tetragonal (P42/nmc) Hf0.5Zr0.5O2 with Ce on 25% of the cation sites, stress-free, one quasi-random Hf12Zr12Ce8O64 cell | r2SCAN+rVV10 (remark: the tetragonal cell is distorted, and is tetragonal only on average) | crystal density 7.953 g/cm³ | effective frequency of the polar phonons 195 cm-1
surface-bound CO on the (110) facet of tungsten, slab cell with a surface area of 1.14 nm² | rev-vdW-DF2 (remark: a forced packing, past saturation) | average adsorption energy per adsorbate at a coverage of 17.6 nm⁻² (negative if bound) -1.09 eV